We ran r2SCAN meta-GGA on Zr3Ni20B6 (Fm-3m) and found that its absorption cross section per particle volume (C_abs/V) for a small sphere immersed in water, 400 to 700 nm is 14 μm²/μm³ and its absorption cross section per particle volume (C_abs/V) for a small sphere immersed in water, 700 to 1350 nm is 4.4 μm²/μm³.
When BaZnIn2Ge (Imm2) is calculated with r2SCAN meta-GGA, the absorption cross section per particle volume (C_abs/V) for a small sphere immersed in water, 400 to 700 nm is 12 μm²/μm³ and the absorption cross section per particle volume (C_abs/V) for a small sphere immersed in water, 700 to 1350 nm is 5.0 μm²/μm³.
We ran r2SCAN meta-GGA on Cu8 La1 Zn4 (I4/mmm) and found that its absorption cross section per particle volume (C_abs/V) for a small sphere immersed in water, 400 to 700 nm is 21 μm²/μm³ and its absorption cross section per particle volume (C_abs/V) for a small sphere immersed in water, 700 to 1350 nm is 2.8 μm²/μm³.
When C1 Ga2 Nb3 (P4₁32) is calculated with r2SCAN meta-GGA, the absorption cross section per particle volume (C_abs/V) for a small sphere immersed in water, 400 to 700 nm is 12 μm²/μm³ and the absorption cross section per particle volume (C_abs/V) for a small sphere immersed in water, 700 to 1350 nm is 3.4 μm²/μm³.
We ran r2SCAN meta-GGA on Ga1 Mg15 (P6̄m2) and found that its absorption cross section per particle volume (C_abs/V) for a small sphere immersed in water, 400 to 700 nm is 4.5 μm²/μm³ and its absorption cross section per particle volume (C_abs/V) for a small sphere immersed in water, 700 to 1350 nm is 1.1 μm²/μm³.
We ran r2SCAN meta-GGA on divanadium carbide (P3̄m1) and found that its absorption cross section per particle volume (C_abs/V) for a small sphere immersed in water, 400 to 700 nm is 11 μm²/μm³ and its absorption cross section per particle volume (C_abs/V) for a small sphere immersed in water, 700 to 1350 nm is 4.1 μm²/μm³.
When N4 Ru1 Zr6 (Cmcm) is calculated with r2SCAN meta-GGA, the absorption cross section per particle volume (C_abs/V) for a small sphere immersed in water, 400 to 700 nm is 21 μm²/μm³ and the absorption cross section per particle volume (C_abs/V) for a small sphere immersed in water, 700 to 1350 nm is 4.7 μm²/μm³.
We ran r2SCAN meta-GGA on TaNiPdPt (I-4m2) and found that its absorption cross section per particle volume (C_abs/V) for a small sphere immersed in water, 400 to 700 nm is 7.2 μm²/μm³ and its absorption cross section per particle volume (C_abs/V) for a small sphere immersed in water, 700 to 1350 nm is 3.5 μm²/μm³.